Calculations on an O atom (bonded to 1 In, 1 Ga and 1 Zn at 1.83 to 2.04 Å) in amorphous InGaZnO4 (defect-free, quenched sample 3) with LAK on r²SCAN geometries (remark: such values missed their lab check; a learned potential made the glass) yield a NQCC C_Q for ¹⁷O of 4.28 MHz. With PBE0-D3(BJ)/SMD//B3LYP-D4, we obtain for the aqueous oxidation of the Si-Si bond of Si(SiH3)2(OH)-SiH3 (a cluster model of silicon) by H2O2 with H3O⁺ (microsolvated by 3 additional waters, 1 M etchant with its components preassociated, oxidation in a single step) (remark: this method missed its lab check; the change with temperature is unreliable) a log10 k (Eyring, per bond, k in s⁻¹, 80 °C, 1 M preassociated etchant) of -3.7. Calculations on Ge on Si's site next to interstitial O in alpha-quartz SiO2 (space group P3221) (charge -2, C1 symmetry) with r²SCAN yield an O-Si bond distance at the defect site of 1.662 Å and a total spin magnetic moment of 0 Bohr magnetons. With r²SCAN+rVV10//rev-vdW-DF2, we obtain for SiH2F adsorbed on Mo(110) (remark: the same calculation in rev-vdW-DF2 missed its lab check) a formation energy E_f with respect to gaseous HF, SiH₄ and H₂ of -3.57 eV. With r²SCAN+rVV10, we obtain for the reaction Hf* + F* + H(Me2amd)(g) → Hf(Me2amd)* + HF(g) (Me2amd = N,N'-dimethylacetamidinate) at a top Hf atom (originally bonded to already come out onto the surface, 6.3 Å from its site, and has 6 F) on fluorinated (1̄11)-oriented slab of monoclinic HfO₂ with 18.3 × 10¹⁴ fluorine atoms per cm² (reconstructed surface, 1.31 nm² cell) (remark: not checked against measurements; the surface has many rebuilt forms, and lower ones may exist; the surface is metastable, as it has a lower form) a reaction energy of the ligand's uptake of -0.04 eV. Calculations on single Cs atom on freestanding pristine monolayer 1H-NbS₂ (at the transition state for crossing the sheet) with rev-vdW-DF2 yield an atom–sheet distance, measured from the sheet's mid-plane of 0.00 Å, a Cs Bader charge of 0.45 e, a μ_Cs (Hirshfeld) of 0.00 Bohr magnetons, a net spin moment of 0 Bohr magnetons, a shortest Cs–Nb distance d_min of 2.50 Å and a shortest Cs–S distance d_min of 2.80 Å. With transition-state theory on ωB97M-V//r²SCAN+rVV10, we obtain for trimethylgallium adsorbed on amorphous Al₂O₃ surface bearing 7.2 OH groups per nm² (supercell area of 1.11 nm²) (remark: not checked against measurements; includes a surface proton's move; one patch of a glass that a learned potential made; the slab has a lower form) a k_B T² d ln k_des/dT for molecular desorption at 250 °C of 1.21 eV, a log10(k_des/s⁻¹) for molecular desorption at 150 °C of 4.0, a log10(k_des/s⁻¹) for molecular desorption at 250 °C of 6.7, a log10(k_des/s⁻¹) for molecular desorption at 350 °C of 8.6 and a log10(k_des/s⁻¹) for molecular desorption at 450 °C of 9.9. Calculations on one Pd atom on suspended graphene with a V2 defect whose 4 dangling-bond atoms are exchanged alternately for N and O with rev-vdW-DF2 on r²SCAN+rVV10 geometries (remark: not checked against measurements; may not be converged; leaving the opening costs more) yield an energy barrier for passing through the monolayer from its lowest-energy site of 0.44 eV. Calculations on 3L-MoS₂ with AbA/CaC/AbA stacking order (stacking order: bottom → top, anions: uppercase, applied field: D/ε0 out of plane, positive direction: up, geometry: fixed) with LDA (remark: not checked against measurements) yield a calculated band gap under an applied electric field of -2 V/nm of 0.904 eV, a calculated band gap under an applied electric field of -1 V/nm of 0.942 eV, a calculated band gap under an applied electric field of -0.4 V/nm of 0.953 eV, a calculated band gap under an applied electric field of 0 V/nm of 0.955 eV, a calculated band gap under an applied electric field of 0.4 V/nm of 0.953 eV and a calculated band gap under an applied electric field of 1 V/nm of 0.942 eV. Calculations on an isolated Rh adatom at an Mn-alloyed B-type step edge on Rh(111) (Mn in alternate edge sites) with transition-state theory on PBEsol (remark: the same calculation in r2SCAN+rVV10 missed its lab check on barriers; the adatom is metastable, as it's lower once it enters or rearranges the surface; the added element's arrangement is assumed; the prefactor is assumed, and may be tenfold off; only a scale, as the barrier is under 3 kT) yield a rate constant k(25 °C) per path for descent of the step by the exchange mechanism of 3.5e+11 s⁻¹, a rate constant k(100 °C) per path for descent of the step by the exchange mechanism of 5e+11 s⁻¹, a rate constant k(250 °C) per path for descent of the step by the exchange mechanism of 7.7e+11 s⁻¹ and a rate constant k(400 °C) per path for descent of the step by the exchange mechanism of 9.8e+11 s⁻¹. With r²SCAN ΔSCF, we obtain for an O atom (neighbours Ga at 1.84 Å (which has 5 O), Ga at 1.85 Å (4 O), Ga at 1.94 Å (5 O), Ga at 2.30 Å (5 O)) in amorphous Ga-Zn oxide (Ga:Zn = 5:1) (defect-free, quenched sample 2) (remark: not checked against measurements; a learned potential made the glass) a core-electron binding energy shift ΔCEBE of O 1s from the O mean in the defect-free film of -0.04 eV. Calculations on Ni on Si's site in 4H-SiC (space group P63mc) (4H polytype, charge 0, spin 1, on the hexagonal site of Si, about Cs symmetry, nucleus: C with 4 Si at 1.88 to 1.89 Å, 4.75 Å from the atom with the most spin) with DD-PBE0 on HSE06 geometries yield an isotropic ¹³C hyperfine coupling constant of 5.47 MHz, a dipolar part of the ¹³C hyperfine interaction, (A∥ − A_iso)/2 of 1.23 MHz and a net spin within the atom's Voronoi cell of 0.022 electrons. With LC-ωPBE-D3(BJ)/SMD//B3LYP-D4 with no outer waters, we obtain for the aqueous conversion of [Co(C5H5N)(H2O)5]²⁺ (octahedral, quartet, ligand bound by 1 ring N) to [Co(C5H5N)(H2O)4]²⁺ (trigonal bipyramidal, quartet, ligand bound by 1 ring N) (balanced by liquid water; ligand, in any protonation state: pyridine) (remark: not checked against measurements) a change in standard Gibbs free energy at 25 °C of 13.9 kJ mol⁻¹. Calculations on a short-circuited CoAl/KNbO₃/CoAl (001) heterostructure with Co-terminated CoAl and with KNbO₃ in the tetragonal P4mm phase (17 cation layers, KO-terminated, CsCl-type CoAl strained to match the film, abrupt interfaces, single domain) with r²SCAN+rVV10 (remark: this method missed its lab check; sensitive to spin; carriers spilled into the film in r2SCAN+rVV10, so barriers and fields reflect a pinned band edge, not the interface; includes any change in the interface's bonding) yield a change in electron barrier height on polarisation reversal (pointing away from the electrode minus towards it) of 0.77 eV, a Δφ_Bn on switching P from pointing toward the electrode to pointing away from it, scaled to the thick-film limit of 1.10 eV and an effective screening length λ of 0.129 Å. Calculations on the reaction cyclo[CCCHCHCH]* → CCHCHCHC* on Si-terminated Mo3Si(110) with optB88-vdW//rev-vdW-DF2 (remark: the same calculation in rev-vdW-DF2 missed its lab check) yield an activation energy from the adsorbed reactant of 1.06 eV. Calculations on wurtzite Al₀.₇₅Sc₀.₂₅N doped with 8.33% Y on the cation sites ((0001)-oriented film at 0% biaxial strain, single Al₃₂Sc₁₂Y₄N₄₈ special quasirandom structure) with r²SCAN+rVV10 yield a mean Al charge state from Bader partitioning, positive for electron loss of 2.49 e, a mean Y charge state from Bader partitioning, positive for electron loss of 1.96 e, a mean Sc charge state from Bader partitioning, positive for electron loss of 1.88 e and a mean N charge state from Bader partitioning, positive for electron loss of -2.29 e. With HSE06+rVV10 on r²SCAN+rVV10 geometries, we obtain for one Mo atom adsorbed on 4% biaxially tensile-strained free-standing pristine monolayer 1H-WSe₂ (adatom binding site, substrate supercell of 81 atoms) (remark: the spin state depends on the k-mesh) an E_HOMO − E_vac (atom side) of -4.23 eV and an absolute LUMO level on the vacuum scale, atom side of -3.89 eV. With r²SCAN with HSE06 band edges + a hydrogenic model with r²SCAN's band mass, we obtain for a bromine-for-selenium substitution (Br_Se) in sphalerite zinc selenide (remark: the host's gap may be too narrow; this method missed its lab check) a (+1/0) CTL above the VBM of 2.40 eV and a donor ionization energy (+1/0) of 0.02 eV. Calculations on an isolated system of one neutral vanadium atom and one neutral indium atom (head-on impact, CM-frame energies, lowest electronic state obtained) with scalar-relativistic LDA (remark: not checked against measurements) yield a distance of closest approach at 1000 eV of 0.605 Å and a distance of closest approach at 3000 eV of 0.4217 Å. With PBE0-D3(BJ)//ωB97X-D3(BJ), we obtain for dissociative attachment of a free electron to an isolated LaO molecule to form La⁻ and O (remark: not checked against measurements; an atom's spin-orbit lowering may be too small) a 0 K thermochemical limit for the reaction of 7.26 eV. With HISS, we obtain for near-interface H interstitial in the m-HfO₂(001)/a-SiO₂ stack (0.5 Å into the amorphous SiO2 from interface 2, bonded to 1 O at charge +1, bonded to 2 Hf at charge -1, Fermi level at the VBM of monoclinic HfO2, against H2 molecules) (remark: one site in one model; the H stays a proton, with its electrons on the stack's own atoms; not checked against measurements) an E_f (q = 0) of 1.17 eV. With B2GP-PLYP-D3(BJ)//ωB97X-D3(BJ), we obtain for the gas-phase dissociative electron attachment e⁻ + Si(O)HMe → Si(O)H⁻ + CH3 (remark: not checked against measurements) a 0 K thermochemical limit for the reaction of 1.63 eV. Calculations on a Si atom (in Cl5Si2; bonded to 2 Cl and Si, and to Co of the surface) of reacted Si2Cl6 (split into Cl5Si2 (on Co) and Cl (on Co and Si)) on clean Si-Co-Si trilayer-terminated CoSi₂(111) (coverage = 0.91/nm2) with PBEsol ΔSCF on r²SCAN+rVV10 geometries (remark: not checked against measurements; other products may be lower) yield a work-function-corrected Si 2p3/2 BE shift (adsorbate-free surface Φ added) relative to Si bonded to 3 Cl and Si in gas-phase Si₂Cl₆ of -3.12 eV. With r²SCAN, we obtain for diffusion of interstitial hydrogen in carbon (C) (space group Fd3̄m, cubic) (path: the lowest for long-range travel, charge +1) (remark: this method missed its lab check) a migration volume (positive if pressure raises the barrier) of -1.1 Å³, a strain derivative of the migration barrier for biaxial strain in the (001) plane (tensile positive) of 56 meV/%, a lower limit over orientations of the slope of hopping barrier versus tensile strain, uniaxial loading along [110] of 4 meV/% and a largest (most positive) strain coefficient of the migration energy among orientations, under uniaxial tension along [110] of 52 meV/%.